Simulation summary

compound, case, theory, remark, "energy difference between final and initial states, E_f − E_i [eV]"
an N vacancy near the interface of Si3N4 on the polar faces of Al0.25Ga0.75N, "3.3 Å into the Al0.25Ga0.75N from interface 2, the N face, (000-1), of Al0.25Ga0.75N against Si3N4, total charge +2, reaction: H in the N vacancy → the vacancy + H on a nearby anion", HISS, one path at one site in one model; not checked against measurements, -0.45
normal As-As bond close to the interface between Al₂O₃ and the As-terminated In₀.₅Ga₀.₅As(001) surface, "1.2 Å into the In0.5Ga0.5As from interface 1, the upper As-terminated (001) face of In0.5Ga0.5As against Al2O3, total charge 0, reaction: among the atoms of As-As + HCl, a step that breaks As-As and As-H and forms As-As and As-H", RPBE, one path at one site in one model; not checked against measurements, -0.73
silicon dangling bond back-bonded to one silicon and two germanium atoms near the interface of HfO₂/SiO₂ on Si₀.₇₅Ge₀.₂₅(001) biaxially strained to match silicon, "0.6 Å into the Si0.75Ge0.25 from interface 4, the lower (001) face of Si0.75Ge0.25 against SiO2, total charge 0, reaction: Si-F → bare Si + F in a nearby bond", HSE06, one path at one site in one model; not checked against measurements, 1.77
vacant O site near the interface of SiO₂ on 4H-SiC (0001) and (000-1), "3.5 Å into the amorphous SiO2 from interface 1, the Si face, (0001), of 4H-SiC against SiO2, total charge 0, reaction: Si-Si + a free H atom → Si• + H-Si, or a bridge of H", RPBE, one path at one site in one model; the start is hardly a minimum; the reactants have a lower arrangement; the products have a lower arrangement; not checked against measurements, -1.87
Ga dangling bond with two Sb and one O back-bond near the Al₂O₃/Ga-terminated GaSb(001) interface, "0.2 Å into the GaSb from interface 1, the upper cation-terminated (001) face of GaSb against Al2O3, total charge 0, reaction: Ga• + HF → Ga-F + H", r2SCAN+rVV10, "one path at one site in one model; the released atom ends up bonded, not free; an end point may not be fully relaxed; the path dips below its start; the path dips below its end; the reactants have a lower arrangement; the products have a lower arrangement; not checked against measurements", -0.21
a regular Hf-O bond near the interface of HfO2 on In-terminated InAs(001), "3.2 Å into the amorphous HfO2 from interface 1, the upper cation-terminated (001) face of InAs against HfO2, total charge 0, reaction: among the atoms of Hf-O + H2, a step that breaks In-O, In-O, O-Hf, O-Hf, Hf-O and H-H and forms In-O, In-H, O-Hf, O-H, O-Hf, Hf-O and Hf-O", HSE06, one path at one site in one model; not checked against measurements, 0.31
a Ge dangling bond (backed by two Ge and one O) near the interface of HfO2 on Ge(001), "0.4 Å into the Ge from interface 2, the lower (001) face of Ge against HfO2, total charge +1, reaction: Ge-H → bare Ge + H in a nearby bond", HISS, "one path at one site in one model; a carrier stays in the bands, so the reacting atoms have another charge; not checked against measurements", 1.40
"regular Ga–O bond, near-interface, Al₂O₃ on GaN(0001)", "0.1 Å into the amorphous Al2O3 from interface 1, the Ga face, (0001), of GaN against Al2O3, total charge 0, reaction: Ga-O + H2O → Ga-OH + H-O", RPBE, one path at one site in one model; an end point may not be fully relaxed; not checked against measurements, 0.21
"near-interface V_O, SiO₂ on the polar faces of Al₀.₂₅Ga₀.₇₅N", "1.1 Å into the amorphous SiO2 from interface 2, the N face, (000-1), of Al0.25Ga0.75N against SiO2, total charge 0, reaction: Si-Si + H2O → Si-OH + H-Si", r2SCAN, one path at one site in one model; the bonds that change differ from those named; an end point may not be fully relaxed; the path dips below its end; the reactants have a lower arrangement; not checked against measurements, 0.09
a Si dangling bond (backed by two Si and one O) near the interface of HfSiO4 on Si(001), "0.6 Å into the Si from interface 2, the lower (001) face of Si against HfSiO4, total charge 0, reaction: Si-Cl + H2O → Si-OH + HCl", r2SCAN, one path at one site in one model; not checked against measurements, 1.38
an O vacancy near the interface of SiO2 on Si(001), "5.9 Å into the amorphous SiO2 from interface 1, total charge 0, reaction: Si-Si + a free H atom → Si• + H-Si, or a bridge of H", RPBE, one path at one site in one model; not checked against measurements, -0.81
normal As-As bond close to the interface between Al₂O₃ and the As-terminated GaAs(001) surface, "1.5 Å into the GaAs from interface 2, the lower As-terminated (001) face of GaAs against Al2O3, total charge +1, reaction: among the atoms of As-H-As, a step that breaks As-H, As-As and O-Al and forms As-As, As-Al and O-H", HISS, one path at one site in one model; an end point may not be fully relaxed; the products have a lower arrangement; not checked against measurements, 2.16
V_O near the a-Al₂O₃/1L-WSe₂ interface, "3.2 Å into the amorphous Al2O3 from interface 1, total charge +1, reaction: H in the O vacancy → the vacancy + H on a nearby anion", r2SCAN+rVV10, one path at one site in one model; an end point may not be fully relaxed; may include a change elsewhere in the stack; not checked against measurements, 2.34
"germanium dangling bond with two Si back-bonds and one Ge back-bond near the SiO₂/Si₀.₅Ge₀.₅(001) interface, Si₀.₅Ge₀.₅ relaxed", "1.4 Å into the Si0.5Ge0.5 from interface 1, total charge 0, reaction: Ge-Cl + H2O → Ge-OH + HCl", r2SCAN+rVV10, one path at one site in one model; an end point may not be fully relaxed; not checked against measurements, 0.77
ordinary Si–O bond in the vicinity of the interface of amorphous HfO₂ on amorphous SiO₂, "1.3 Å into the amorphous SiO2 from interface 1, total charge 0, reaction: among the atoms of Si-O + HCl, a step that breaks Cl-H and forms O-H and Si-Cl", r2SCAN, one path at one site in one model; not checked against measurements, 2.54
O vacancy in the vicinity of the a-HfO₂/a-La₂O₃ interface, "0.5 Å into the amorphous La2O3 from interface 1, total charge 0, reaction: the O vacancy + H2 → 2 H on its cations", HSE06, "one path at one site in one model; the start was held apart, and is no minimum; the H2 is bound to the site; not checked against measurements", -2.34
"near-interface V_O, SiO₂ on Si-strained Si₀.₇₅Ge₀.₂₅(001)", "5.7 Å into the amorphous SiO2 from interface 1, total charge 0, reaction: Si-Si + HCl → Si-Cl + H-Si", HISS, one path at one site in one model; an end point may not be fully relaxed; may include a change elsewhere in the stack; the reactants have a lower arrangement; not checked against measurements, -1.69